Task: estimate the MACE-MPA-0 (machine-learned potential) result for rhombohedral KMg4Sb3 (R-3m).
Answer: bulk modulus B 24 GPa

Q: What does MACE-MPA-0 (machine-learned potential) give for monoclinic Sr2CaSn3O9 (Pm)?
A: The bulk modulus B is 139 GPa.

Task: estimate the r²SCAN result for tetragonal CaAg6Ge2 (P4/mmm) (lattice fixed to that of CaAg6Sn2).
Answer: bulk modulus B 43 GPa

Q: What does AM05 give for tetragonal CsNa2TaSe4 (I-42m)?
A: The bulk modulus B is 17 GPa.

Q: What does GGA-PBEsol give for tetragonal YBiS (P4/nmm)?
A: The bulk modulus B is 72 GPa.

Task: estimate the MACE-MPA-0 (machine-learned potential) result for monoclinic MgCdPbSnTe4 (P2/m).
Answer: bulk modulus B 42 GPa

Q: What does HSE give for monoclinic Sc4SnAsTe2 (P2/m)?
A: The bulk modulus B is 72 GPa.

Task: estimate the CHGNet 0.3.0 (machine-learned potential) result for MgCoNi3O8 (R-3m).
Answer: bulk modulus B 75 GPa

Q: What does PET-OMat-S (machine-learned potential) give for orthorhombic WTi2IrO8 (Cmm2)?
A: The bulk modulus B is 222 GPa.

Q: What does r²SCAN+rVV10 give for RbInBiH (P3m1)?
A: The bulk modulus B is 22 GPa.

Q: What does GGA-PBEsol give for trigonal CaYAg2Sn2 (P-3m1)?
A: The bulk modulus B is 56 GPa.

Task: estimate the SevenNet-0 (machine-learned potential) result for trigonal PtGe4 (P3_121).
Answer: bulk modulus B 84 GPa

Q: What does PET-MAD-S 1.6 (machine-learned potential) give for Pd7Al (P-1)?
A: The bulk modulus B is 170 GPa.

Task: estimate the HSE result for rhombohedral BiAlCl6 (R-3).
Answer: bulk modulus B 25 GPa

Task: estimate the PET-OMat-S (machine-learned potential) result for orthorhombic SrBiCuS2Se (Cmcm).
Answer: bulk modulus B 44 GPa

Q: What does GGA-PBEsol give for MoFe2Pt (I-4m2)?
A: The bulk modulus B is 248 GPa.